Computed values

[MACE-MPA-0 (machine-learned potential)] Y4HfZrSi2O14 (Cm): bulk modulus = 103 GPa
[MACE-MPA-0+D3(BJ) (machine-learned potential)] ZrTiSn2S8 (P2): bulk modulus = 44 GPa